Relaxed structures from a DFT study of the etch step ClF3(g) → ClF2 (on 2 Au) + F (on 2 Au) (ClF3 breaking its Cl-F bond) on bare Au(111)

They can include metastable forms and reference structures, such as a clean host or a free molecule. Learned potentials proposed many of the starting structures, and made any amorphous part.

A slab (Au64ClF3), relaxed in r2SCAN+rVV10 with the first 32 atoms held:
68
Lattice="11.5975 0 0 -5.7987 10.0437 0 0 0 25" pbc="T T F"
Au 0 1.674 6
Au 2.899 1.674 6
Au 5.799 1.674 6
Au 8.698 1.674 6
Au -1.45 4.185 6
Au 1.45 4.185 6
Au 4.349 4.185 6
Au 7.248 4.185 6
Au -2.899 6.696 6
Au 0 6.696 6
Au 2.899 6.696 6
Au 5.799 6.696 6
Au -4.349 9.207 6
Au -1.45 9.207 6
Au 1.45 9.207 6
Au 4.349 9.207 6
Au 1.45 0.837 8.367
Au 4.349 0.837 8.367
Au 7.248 0.837 8.367
Au 10.148 0.837 8.367
Au 0 3.348 8.367
Au 2.899 3.348 8.367
Au 5.799 3.348 8.367
Au 8.698 3.348 8.367
Au -1.45 5.859 8.367
Au 1.45 5.859 8.367
Au 4.349 5.859 8.367
Au 7.248 5.859 8.367
Au -2.899 8.37 8.367
Au 0 8.37 8.367
Au 2.899 8.37 8.367
Au 5.799 8.37 8.367
Au 2.894 0.004 10.711
Au 5.794 0.01 10.716
Au 8.695 0.009 10.712
Au 11.593 0 10.704
Au -1.455 2.53 10.724
Au 1.441 2.519 10.729
Au 4.347 2.519 10.714
Au 7.246 2.522 10.719
Au -2.898 5.027 10.729
Au -0.012 5.03 10.733
Au 2.882 5.022 10.736
Au 5.797 5.032 10.711
Au -1.461 7.544 10.709
Au 1.447 7.543 10.712
Au 4.347 7.536 10.709
Au 7.243 7.535 10.715
Au -0.009 1.641 13.07
Au 2.917 1.671 13.092
Au 5.798 1.685 13.113
Au 8.682 1.676 13.098
Au -1.477 4.212 13.11
Au 1.51 4.227 13.071
Au 4.378 4.198 13.108
Au 7.22 4.205 13.112
Au -2.916 6.739 13.106
Au 2.914 6.747 13.101
Au 5.798 6.715 13.113
Au -0.009 6.766 13.077
Au -4.352 9.221 13.112
Au -1.455 9.236 13.117
Au 1.448 9.235 13.112
Au 4.345 9.212 13.106
F 0.887 3.98 15.219
Cl -1.081 4.098 15.585
F 8.822 4.194 15.856
F -0.842 4.015 17.45

A slab (Au64ClF3), relaxed in r2SCAN+rVV10 with the first 32 atoms held:
68
Lattice="11.5975 0 0 -5.7987 10.0437 0 0 0 25" pbc="T T F"
Au 0 1.674 6
Au 2.899 1.674 6
Au 5.799 1.674 6
Au 8.698 1.674 6
Au -1.45 4.185 6
Au 1.45 4.185 6
Au 4.349 4.185 6
Au 7.248 4.185 6
Au -2.899 6.696 6
Au 0 6.696 6
Au 2.899 6.696 6
Au 5.799 6.696 6
Au -4.349 9.207 6
Au -1.45 9.207 6
Au 1.45 9.207 6
Au 4.349 9.207 6
Au 1.45 0.837 8.367
Au 4.349 0.837 8.367
Au 7.248 0.837 8.367
Au 10.148 0.837 8.367
Au 0 3.348 8.367
Au 2.899 3.348 8.367
Au 5.799 3.348 8.367
Au 8.698 3.348 8.367
Au -1.45 5.859 8.367
Au 1.45 5.859 8.367
Au 4.349 5.859 8.367
Au 7.248 5.859 8.367
Au -2.899 8.37 8.367
Au 0 8.37 8.367
Au 2.899 8.37 8.367
Au 5.799 8.37 8.367
Au 2.897 0.01 10.714
Au 5.795 0.012 10.72
Au 8.692 0.018 10.721
Au 11.589 0.009 10.727
Au 1.432 2.513 10.736
Au 4.346 2.523 10.71
Au 7.249 2.515 10.727
Au 10.136 2.519 10.734
Au -0.004 5.032 10.713
Au 2.897 5.027 10.711
Au 5.794 5.025 10.715
Au 8.689 5.032 10.71
Au -1.454 7.543 10.718
Au 1.447 7.541 10.715
Au 4.344 7.532 10.704
Au 7.244 7.537 10.711
Au 0.064 1.724 13.071
Au 2.929 1.689 13.108
Au 5.768 1.694 13.111
Au 8.667 1.698 13.104
Au 1.466 4.241 13.102
Au 4.347 4.207 13.115
Au 7.229 4.23 13.105
Au -1.458 4.253 13.085
Au -2.904 6.722 13.117
Au -0.004 6.724 13.115
Au 2.895 6.708 13.117
Au 5.797 6.71 13.111
Au -4.33 9.204 13.088
Au -1.451 9.218 13.116
Au 1.432 9.21 13.1
Au 4.341 9.174 13.064
F -0.575 1.37 15.202
Cl 9.064 1.61 15.576
F 7.382 1.815 15.856
F 9.312 1.569 17.445
